Calculated properties

## VMoO5 (P4/n), (001) in-plane biaxial strain of +1.2%
DFT-LDA results
calculated band gap: 0.00 eV
observed: unstrained VMoO5 (P4/n): optical gap 0.9 eV (direct allowed plot, lower of two edges, photoacoustic spectroscopy)